Calculated properties

## AsSCl (P63mc)
PET-MAD-S 1.6+D3(BJ) (machine-learned potential) results
GH: 16.41 GPa
polycrystalline Young's modulus (Hill): 41.13 GPa
C11: 76.15 GPa
C12: 32.61 GPa
C13: 8.89 GPa
C33: 31.33 GPa

## NaCaP (P4/nmm)
PBEsol results
GH: 31.75 GPa
polycrystalline Young's modulus (Hill): 76.74 GPa
C11: 91.61 GPa
C12: 15.33 GPa
C13: 23.61 GPa

## Pb2SiGe3 (Cm)
PET-OMAD-S (machine-learned potential) results
GH: 21.39 GPa
polycrystalline Young's modulus (Hill): 55.87 GPa
Voigt-Reuss-Hill Poisson ratio ν_VRH: 0.306
longitudinal wave speed cL in a polycrystal: 3.403 km s⁻¹
transverse acoustic velocity vT in polycrystalline form: 1.800 km s⁻¹
θD from elastic constants: 198.0 K

## CaPd7 (Fm-3m)
SevenNet-l3i5 (machine-learned potential) results
GH: 40.72 GPa
polycrystalline Young's modulus (Hill): 111.5 GPa
C11: 168.6 GPa
C12: 127.6 GPa
C44: 64.30 GPa
Voigt-Reuss-Hill Poisson ratio ν_VRH: 0.368

## Rb2SnGeSbBi (Cm)
PET-OMat-S+D3(BJ) (machine-learned potential) results
GH: 12.90 GPa
polycrystalline Young's modulus (Hill): 32.88 GPa
max. Γ phonon freq. (computed cell): 196.2 cm^-1
ΔE_mix vs. P3m1 Rb2Sn2SbBi and P3m1 Rb2Ge2SbBi: 4.165 meV per atom
Voigt-Reuss-Hill Poisson ratio ν_VRH: 0.274
longitudinal wave speed cL in a polycrystal: 2.828 km s⁻¹

## HfSn3Zr4O2 (Fmmm)
MACE-MPA-0 (machine-learned potential) results
GH: 41.66 GPa
polycrystalline Young's modulus (Hill): 108.8 GPa
Voigt-Reuss-Hill Poisson ratio ν_VRH: 0.306
longitudinal wave speed cL in a polycrystal: 4.402 km s⁻¹
transverse acoustic velocity vT in polycrystalline form: 2.325 km s⁻¹
θD from elastic constants: 284.8 K

## In5PAs4 (Imm2)
PBEsol results
GH: 27.49 GPa
polycrystalline Young's modulus (Hill): 71.16 GPa
Voigt-Reuss-Hill Poisson ratio ν_VRH: 0.294
Vickers hardness predicted by an empirical model: 4.151 GPa
longitudinal wave speed cL in a polycrystal: 4.163 km s⁻¹
transverse acoustic velocity vT in polycrystalline form: 2.247 km s⁻¹

## AuAg (P-6m2)
PET-OMAD-S (machine-learned potential) results
GH: 36.28 GPa
polycrystalline Young's modulus (Hill): 100.2 GPa
C11: 192.3 GPa
C12: 127.1 GPa
C13: 104.8 GPa
C33: 203.5 GPa